Rb₂MnP₂S₆ [P2₁/c] was studied in r2SCAN+rVV10 shifted to the HSE06 gap, where its refractive index at 589 nm for light polarized nearly perpendicular to the ab plane equals 2.05, its n_b(589 nm) equals 2.12 and its n (λ = 589 nm, E at 9° to a) equals 2.27. Within HSE06 hybrid DFT, Na₃Y₂(BO₃)₃ [Amm2] is found to have a computed energy band gap of 5.65 eV. Hf4FeSi [P4/mcc] was studied in r2SCAN meta-GGA, where its Fermi-level density of states equals 0.56 per eV per atom. Rb₃Sc₂UTe₆ [C2/m] was studied in r2SCAN+rVV10, where its formation energy relative to the convex hull equals 10 meV/atom, its atomization energy per atom equals 4.05 eV per atom, its mass per unit volume equals 5.27 g/cm^3 and its ΔE_f with SOC equals -1.371 eV per atom. Y₈NSe₃S₄ [R3̄m] was studied in r2SCAN meta-GGA, where its n(Y 4d) per atom summed over filled states equals 1.9, its occupied Y 4d band centre relative to E_F equals -3.46 eV, its n(N 2p) per atom summed over filled states equals 4.1, its occupied N 2p band centre relative to E_F equals -4.04 eV, its n(Se 4p) per atom summed over filled states equals 4.6 and its occupied Se 4p band centre relative to E_F equals -5.12 eV. Ba₅Nb₂O₁₀ [Cmc2₁] was studied in r2SCAN meta-GGA, where its average atomic basin volume of barium from Bader analysis equals 24.2 Å³, its average atomic basin volume of niobium from Bader analysis equals 9.0 Å³ and its average atomic basin volume of oxygen from Bader analysis equals 15.3 Å³. Np2O(PO4)2 [Cmce] was studied in r2SCAN meta-GGA, where its electron effective mass m* equals 13.00 m_e. Within r2SCAN meta-GGA, RuIrGe₂ [Pmc2₁] is found to have an absorptive part ε_2 of the interband dielectric function averaged from 800 to 2500 nm of 17.